Task: estimate the GAM result for UCuGa (space group P-62m) (remark: doubtful: it relaxed to a cell whose proportions differ from the given one's by over 8%).
Answer: formation energy -0.33 eV/atom

Task: estimate the MACE-MPA-0 (machine-learned potential) result for Zn2GeAs3 (space group Cm).
Answer: formation energy -0.12 eV/atom

Q: What does r2SCAN give for Pt4In (space group Imma)?
A: The formation energy is -0.30 eV/atom.

Task: estimate the r2SCAN result for NaHg (space group Pm-3m).
Answer: formation energy -0.27 eV/atom
As measured, NaHg (Cmcm) has a formation enthalpy of -11 kcal/mol, or -0.239 eV/atom.

Task: estimate the MACE-MPA-0 (machine-learned potential) result for Zn5Se4Te (space group I4/mmm).
Answer: formation energy -0.37 eV/atom

Task: estimate the optB88-vdW result for Ba3Ag3Cd2InGe6 (space group F222) (remark: doubtful: it includes the strain energy of another functional's geometry).
Answer: formation energy -0.40 eV/atom

Task: estimate the r2SCAN result for PtIr3Al4 (space group Im-3m).
Answer: formation energy -0.98 eV/atom

Q: What does PBEsol give for Ta5WRu4 (space group P4/mmm)?
A: The formation energy is -0.27 eV/atom.